Calculated properties

We ran GW (G0W0@PBEsol) on a free-standing 2D crystal of monoclinic indium(III) bromide (InBr3) (space group C2/m) (1-layer-thick film) and found that its computed minimum direct energy gap is 5.551 eV.

When rhombohedral AcTlSe2 (space group R-3m) is calculated with sX-LDA, the computed minimum direct energy gap is 2.152 eV.

When a sheet of PdP2S6 (space group C2) (2 layers) is calculated with r²SCAN, the computed minimum direct energy gap is 1.122 eV.

When rhombohedral KTlI2(11-20) (space group R-3m) (12.3 Å thin film) is calculated with HSE06, the computed minimum direct energy gap is 3.553 eV.

We ran HSE06 on LaZrSbO6 (space group P312) and found that its computed minimum direct energy gap is 5.146 eV.

We ran HSE06 on hexagonal FrScSe2(11-20) (space group P6_3/mmc) (4.0 Å thin film) and found that its computed minimum direct energy gap is 3.326 eV.

When SrBiO2Br (space group P21/m) is calculated with HSEsol, the computed minimum direct energy gap is 4.889 eV.

When the (010) surface of Ga2AlP2Sb (space group Imm2) (12.0 Å film) is calculated with MVS, the computed minimum direct energy gap is 1.385 eV.

We ran HSE12 on rhombohedral In5N4P(11-20) (space group R3m) (3.6 Å thin film) and found that its computed minimum direct energy gap is 2.500 eV.

When a free-standing 2D crystal of monoclinic RhTeBr (space group P2_1/m) (2 monolayers) is calculated with EV93, the computed minimum direct energy gap is 0.820 eV.

We ran HSE06 on Li5CuO4 (space group P-1) and found that its computed minimum direct energy gap is 2.840 eV.

We ran HISS on tetragonal Al2PAs(110) (space group I-42d) (5.9 Å thin film) and found that its computed minimum direct energy gap is 1.233 eV.

We ran LDA on the (010) surface of GeSiN2O (space group Cc) (8.5 Å film) and found that its computed minimum direct energy gap is 2.460 eV.

When monoclinic AgAs2 (space group P2_1/c) is calculated with HSE06, the computed minimum direct energy gap is 1.216 eV.

When orthorhombic Cd3Zn2S2Te3(100) (space group Imm2) (4.3 Å thin film) is calculated with HISS, the computed minimum direct energy gap is 2.479 eV.

When orthorhombic Ba4P2O(110) (space group Cmce) (13.0 Å thin film) is calculated with HISS+SOC, the computed minimum direct energy gap is 1.562 eV.